DFT results

Within r²SCAN+rVV10, MoSiO$_{5}$ in P4/n is found to have a volumetric mass density of 4.11 g/cm³, a formation energy ΔE$_{cp}$ relative to the most competing phases of 30 meV per atom and a cohesive energy of the solid of 6.06 eV per atom.
TaVRu$_{2}$ in I4/mmm was studied in PBEsol, where its volumetric mass density equals 12.51 g/cm³, its formation energy ΔE$_{cp}$ relative to the most competing phases equals 104 meV per atom and its N(E$_{F}$) equals 1.41 per eV per atom.
CaMn$_{2}$Co$_{5}$ in P6$_{3}$/mmc was studied in r2SCAN, where its volumetric mass density equals 6.55 g/cm³, its formation energy ΔE$_{cp}$ relative to the most competing phases equals 210 meV per atom, its cohesive energy of the solid equals 3.92 eV per atom and its N(E$_{F}$) equals 0.62 per eV per atom.
FeO(O$_{2}$) in Imma was studied in HSE06, where its volumetric mass density equals 4.22 g/cm³ and its formation energy ΔE$_{cp}$ relative to the most competing phases equals 513 meV per atom.
Within r2SCAN, Ga$_{5}$RuO$_{4}$ in P1 is found to have a volumetric mass density of 7.38 g/cm³, a formation energy ΔE$_{cp}$ relative to the most competing phases of 87 meV per atom, a cohesive energy of the solid of 4.63 eV per atom and a N(E$_{F}$) of 0.06 per eV per atom.
Within r2SCAN, SrCoSc2S6 in Cm is found to have a volumetric mass density of 3.63 g/cm³, a formation energy ΔE$_{cp}$ relative to the most competing phases of 76 meV per atom, a cohesive energy of the solid of 4.91 eV per atom and a N(E$_{F}$) of 0.06 per eV per atom.
MnVO$_{2}$ in R-3m was studied in r2SCAN, where its volumetric mass density equals 5.61 g/cm³, its formation energy ΔE$_{cp}$ relative to the most competing phases equals 110 meV per atom and its cohesive energy of the solid equals 5.45 eV per atom.
Within r2SCAN, ScNbCu$_{2}$Al$_{2}$ in I-42d is found to have a volumetric mass density of 5.13 g/cm³, a formation energy ΔE$_{cp}$ relative to the most competing phases of 219 meV per atom, a cohesive energy of the solid of 4.46 eV per atom and a N(E$_{F}$) of 0.02 per eV per atom.
Within r²SCAN+U, FeRhO3 in R-3 is found to have a volumetric mass density of 6.57 g/cm³.
YWSbO7 in P21/c was studied in r²SCAN+rVV10, where its volumetric mass density equals 6.72 g/cm³ and its cohesive energy of the solid equals 6.09 eV per atom.
Eu$_{3}$Dy$_{2}$Si$_{3}$ in I4/mcm was studied in r2SCAN, where its volumetric mass density equals 6.79 g/cm³, its formation energy ΔE$_{cp}$ relative to the most competing phases equals 12 meV per atom and its N(E$_{F}$) equals 0.48 per eV per atom.
Within r2SCAN, FeNi$_{2}$Au in Pmc2$_{1}$ is found to have a volumetric mass density of 12.12 g/cm³, a formation energy ΔE$_{cp}$ relative to the most competing phases of 47 meV per atom, a cohesive energy of the solid of 4.39 eV per atom and a N(E$_{F}$) of 0.39 per eV per atom.
Within r2SCAN, Zn$_{2}$(SeO$_{3}$)(SeO$_{4}$) in P1 is found to have a volumetric mass density of 4.28 g/cm³, a formation energy ΔE$_{cp}$ relative to the most competing phases of 48 meV per atom and a cohesive energy of the solid of 3.59 eV per atom.
Within r²SCAN+rVV10, CuZrSbO5 in P21/c is found to have a volumetric mass density of 6.19 g/cm³, a formation energy ΔE$_{cp}$ relative to the most competing phases of 42 meV per atom and a cohesive energy of the solid of 5.58 eV per atom.
CoWO₃(BO₃) in P1 was studied in r²SCAN+U, where its volumetric mass density equals 6.42 g/cm³.
NbCo2As3 in P21/c was studied in r²SCAN+rVV10, where its volumetric mass density equals 7.91 g/cm³, its formation energy ΔE$_{cp}$ relative to the most competing phases equals 188 meV per atom, its cohesive energy of the solid equals 4.56 eV per atom and its N(E$_{F}$) equals 0.55 per eV per atom.
Within r2SCAN, W$_{6}$B in C2/m is found to have a volumetric mass density of 18.34 g/cm³, a formation energy ΔE$_{cp}$ relative to the most competing phases of 38 meV per atom, a cohesive energy of the solid of 7.79 eV per atom and a N(E$_{F}$) of 0.40 per eV per atom.
Ca$_{4}$SnO$_{5}$ in P2$_{1}$/m was studied in r2SCAN, where its volumetric mass density equals 4.10 g/cm³, its formation energy ΔE$_{cp}$ relative to the most competing phases equals 69 meV per atom and its cohesive energy of the solid equals 5.40 eV per atom.
Within r2SCAN, CuFeO(AsO$_{4}$) in C2/c is found to have a volumetric mass density of 4.96 g/cm³, a formation energy ΔE$_{cp}$ relative to the most competing phases of 36 meV per atom and a cohesive energy of the solid of 4.47 eV per atom.
Within r²SCAN+rVV10, W2S5 in Amm2 is found to have a volumetric mass density of 6.26 g/cm³, a formation energy ΔE$_{cp}$ relative to the most competing phases of 174 meV per atom, a cohesive energy of the solid of 5.21 eV per atom and a N(E$_{F}$) of 0.20 per eV per atom.
TaGa$_{2}$Ge$_{2}$ in C2 was studied in r2SCAN, where its volumetric mass density equals 9.20 g/cm³, its formation energy ΔE$_{cp}$ relative to the most competing phases equals 102 meV per atom, its cohesive energy of the solid equals 4.34 eV per atom and its N(E$_{F}$) equals 0.35 per eV per atom.
CuWF8 in P21 was studied in r²SCAN+rVV10, where its volumetric mass density equals 4.81 g/cm³, its formation energy ΔE$_{cp}$ relative to the most competing phases equals 45 meV per atom and its cohesive energy of the solid equals 4.51 eV per atom.
Within r2SCAN, Ir$_{4}$Si$_{3}$ in P-3m1 is found to have a volumetric mass density of 13.72 g/cm³, a formation energy ΔE$_{cp}$ relative to the most competing phases of 100 meV per atom, a cohesive energy of the solid of 6.67 eV per atom and a N(E$_{F}$) of 0.31 per eV per atom.
TaNb3N4 in P-6m2 was studied in r2SCAN, where its volumetric mass density equals 9.87 g/cm³, its formation energy ΔE$_{cp}$ relative to the most competing phases equals 9 meV per atom, its cohesive energy of the solid equals 7.14 eV per atom and its N(E$_{F}$) equals 0.05 per eV per atom.
Within r2SCAN, ordered Hg$_{0.5}$Zn$_{0.5}$F$_{2}$ in I4$_{1}$/a is found to have a volumetric mass density of 7.25 g/cm³, a formation energy ΔE$_{cp}$ relative to the most competing phases of 30 meV per atom and a cohesive energy of the solid of 2.95 eV per atom.
CoMnSe$_{3}$ in Pmn2$_{1}$ was studied in r²SCAN+rVV10, where its volumetric mass density equals 6.28 g/cm³, its formation energy ΔE$_{cp}$ relative to the most competing phases equals 55 meV per atom, its cohesive energy of the solid equals 3.85 eV per atom and its N(E$_{F}$) equals 0.22 per eV per atom.
Within r2SCAN, Nb$_{4}$Si$_{3}$ in Cmcm is found to have a volumetric mass density of 6.78 g/cm³, a formation energy ΔE$_{cp}$ relative to the most competing phases of 153 meV per atom, a cohesive energy of the solid of 6.22 eV per atom and a N(E$_{F}$) of 0.37 per eV per atom.
La2CuFeO6 in P21/c was studied in r²SCAN+U, where its volumetric mass density equals 6.91 g/cm³ and its formation energy ΔE$_{cp}$ relative to the most competing phases equals -5 meV per atom.
Ba$_{3}$Mn$_{4}$Hg$_{2}$As$_{4}$ in P-3m1 was studied in r2SCAN, where its volumetric mass density equals 6.22 g/cm³, its formation energy ΔE$_{cp}$ relative to the most competing phases equals 109 meV per atom, its cohesive energy of the solid equals 3.21 eV per atom and its N(E$_{F}$) equals 0.32 per eV per atom.
Within r²SCAN+U, Ga2CrO5 in C2/m is found to have a volumetric mass density of 5.34 g/cm³ and a formation energy ΔE$_{cp}$ relative to the most competing phases of 36 meV per atom.
RbSiNH$_{4}$F$_{14}$ in I-4 was studied in r2SCAN, where its volumetric mass density equals 2.54 g/cm³, its formation energy ΔE$_{cp}$ relative to the most competing phases equals 25 meV per atom and its cohesive energy of the solid equals 3.40 eV per atom.
NbVO4F2 in P21/c was studied in r2SCAN, where its volumetric mass density equals 3.24 g/cm³, its formation energy ΔE$_{cp}$ relative to the most competing phases equals 17 meV per atom and its cohesive energy of the solid equals 5.89 eV per atom.